1. NiAgAl2 (space group Fm-3m): PET-OMat-S (machine-learned potential) energy of mixing from NiAl and AgAl in the Pm-3m structure 52.44 meV/atom